Computed values

crystal & symmetry & case & theory & remark & result \\
\hline
orthorhombic Ta2O5 (tantalum pentoxide) & Cmmm & neutral point defect Ti_i, 28-site supercell & r2SCAN meta-GGA & - & maximum atomic displacement in the host lattice 1.349 Å \\
monoclinic platinum tantalum niobium telluride (PtTaNbTe6) & Cm & - & HSE06 hybrid DFT & doubtful: it includes the strain energy of another functional's geometry & ΔE_mix vs. C2/m PtNb2Te6 and C2/m PtTa2Te6 0.093 meV atom⁻¹ \\
rhombohedral ScCl3 (scandium chloride) & R-3 & - & HSE03 & - & calculated band gap 4.90 eV \\
BaZnAl3 & I4mm & Ge substituting for Al (5-fold site), 1 in 15 & r2SCAN meta-GGA & - & energy of substitution -0.54 eV \\
orthorhombic lanthanum bismuth aluminum oxide (LaBiAl2O6) & Imm2 & point defect P_O (site 2 of 3), x_P = 4.17% & r2SCAN meta-GGA & - & calculated maximum gap around the Fermi energy 1.460 eV \\
cubic barium silver aluminum hydride (BaAgAlH6) & F-43m & neutral point defect Al_i, 36-site supercell & vdW-DF & - & DOS near EF (about ±0.4 eV) 0.073 states/eV per atom \\
tetragonal Mg-Pt-Au compound Mg3PtAu2(1 1 0) surface & P4/mmm & slab thickness = 9.0 Å & r2SCAN meta-GGA & - & calculated band gap 0.00 eV \\
KIn2ClBr2 & I4/mmm & - & r2SCAN meta-GGA & without LO-TO splitting & highest Γ-point phonon frequency 139 cm-1 \\
trigonal Y3IrPtAgIn3 & P3 & - & HSE06 hybrid DFT & - & DOS near EF (about ±0.4 eV) 0.445 states/eV per atom \\
rhombohedral ordered LaAs0.5Sb0.5 & R-3m & point defect P_Sb, 1/7 substitution & OFR2 & - & DOS near EF (about ±0.4 eV) 0.154 states/eV per atom \\
monoclinic Ga2AlAsTe3(0 1 0) surface & Cm & slab thickness = 10.2 Å & HSE06 hybrid DFT & - & E_vac − E_VBM 5.28 eV \\
orthorhombic ordered Ge0.5Si4.5C & Pmm2 & neutral point defect Vac_Si (site 9 of 9), 48-site supercell, all Δμ = 0 relative to the elemental phases & MACE-MPA-0 (machine-learned potential) & doubtful: it relaxed to a cell whose proportions differ from the given one's by over 8% & E_form 0.20 eV \\
beta-Ge3N4 & P63/m & Ta substituting for Ge, 1 in 12 & r2SCAN meta-GGA & - & energy of substitution -0.46 eV \\
monoclinic La-Ir-Al-Ga compound La2Ir2Al2Ga & C2/m & - & r²SCAN+SOC & - & volume 20.9 Å3/atom \\
Sn2GeS3 & - & 2D slab & PBE0@PBE & - & calculated band gap 2.66 eV \\
BaSrF2 & R-3m & - & HISS+SOC & - & DOS near EF (about ±0.2 eV) 0.186 states/eV per atom; average vF 3.154 10⁵ m/s \\
Pb2GeBr6 & P-31m & - & DFT-LDA & - & effective mass of electrons 0.36 m₀ \\
hexagonal Ta-Cu compound TaCu2(11-20) surface & P6/mmm & slab thickness = 6.3 Å & DFT (PBEsol) & - & DOS near EF (about ±0.2 eV) 0.935 states/eV per atom \\
trigonal NbW3Se5Te3 & P3m1 & point defect Br_Se (site 3 of 5), 1/15 substitution & r²SCAN+rVV10 & - & DOS near EF (about ±0.4 eV) 0.408 states/eV per atom \\
orthorhombic barium magnesium oxide (BaMgO2) & Pnma & (0 1 0) face, slab thickness = 8.7 Å & HISS & - & electron affinity (EA) 1.15 eV \\
TiNb & Pm-3m & (110) surface, 4.6 Å film & r2SCAN meta-GGA & - & E_surf 1.96 J m⁻² \\
UNi2P2 & I4/mmm & neutral Ni vacancy, 25-atom cell & DFT (PBEsol) & - & DOS near EF (about ±0.4 eV) 1.327 states/eV per atom; near-EF spin polarization 43.32 %; M_tot per cell 8.034 μ_B; highest spin moment of any atom 1.494 μ_B \\
orthorhombic ordered Mg0.2Zn0.8Se0.8Te0.2(0 1 0) surface & Imm2 & slab thickness = 8.2 Å & HSEsol & - & E_vac − E_VBM 6.05 eV \\
Ni2CuAl & I-4m2 & Co substituting for Ni (site 1 of 2), 1 in 16 & MACE-MPA-0 (machine-learned potential) & - & energy of substitution 0.49 eV \\
Zr10Si7 & P-31m & neutral Zr vacancy (site 1 of 3), 34-atom cell, Si-rich & r²SCAN+D3(BJ) & - & E_form 1.96 eV \\
monoclinic calcium aluminum silicide (Ca3Al2Si2) & C2/m & point defect Ge_Al, 1/10 substitution & HSE06 hybrid DFT & - & DOS near EF (about ±0.4 eV) 0.241 states/eV per atom \\
orthorhombic La-Ni-Zn compound La2NiZn3 & Pmm2 & point defect Cd_Zn (next to 1 Ni and 2 Zn), 1/12 substitution & HSE06 hybrid DFT & - & energy of substitution -0.02 eV \\
tetragonal Mg-Sc-Hf compound MgSc2Hf(1 1 0) surface & P4/mmm & slab thickness = 4.5 Å & r²SCAN+SOC & - & DOS near EF (about ±0.2 eV) 1.149 states/eV per atom \\
K2NiF4-type dicalcium silicate & - & substitutional vanadium impurity at the calcium site, 1/10 substitution & DFT (PBEsol) & - & energy of substitution 4.65 eV \\
monoclinic indium gallium phosphide (InGa5P6) & P2 & neutral point defect In_Ga (site 1 of 3), 24-site supercell, all Δμ = 0 relative to the elemental phases & r2SCAN meta-GGA & - & E_form 0.52 eV \\
monoclinic lanthanum silver silicide (La2AgSi2) & C2/m & (0 1 0) face, slab thickness = 8.9 Å & DFT (PBEsol) & - & calculated band gap 0.00 eV \\
hexagonal zirconium gallium tin nitride (Zr4GaSnN2) & P-6m2 & neutral point defect Vac_Sn, 32-site supercell & HSE12s & - & DOS near EF (about ±0.4 eV) 0.373 states/eV per atom \\